DFT results

| formula | symmetry | system | theory | lowest q = 0 optical phonon frequency ν_opt (minus sign if imaginary) [cm-1] |
|---|---|---|---|---|
| Cd₂GaBiO₆ | R3 | - | MACE-MPA-0 (machine-learned potential) | 90.37 |
| HfZrSe₃Te | P3m1 | -2.25% uniaxial strain along [1-100] | rev-vdW-DF2 | 25.03 |
| CdZnTe2 | Pmm2 | -1% biaxial strain in the (001) plane | HSE06 | 28.99 |
| AgIO₄ (silver periodate) | I4₁/a | - | PBEsol | 59.03 |
| Lu2Sn2O7 | C2/m | - | HISS | 89.22 |
| Sc₃As₂S | Immm | -3% biaxial strain in the (100) plane | r2SCAN | 124.7 |
| In₃Al₄P₄As₃ | R3m | - | PET-OMat-S (machine-learned potential) | 30.34 |
| 3R-molybdenum diselenide | R3m | -3% uniaxial strain along [11-20] | r2SCAN+D3(BJ) | 171.0 |
| LiCaZrAu | F-43m | - | PBEsol | 82.88 |
| TiMoS₃Se | P3m1 | - | rVV10 | 26.89 |
| In₄TeSeS₂ | R3m | - | HSE06+D3(BJ) | 22.11 |
| SrNiRuGe2 | I-4m2 | +1.5% biaxial strain in the (001) plane | HSE06 | 128.4 |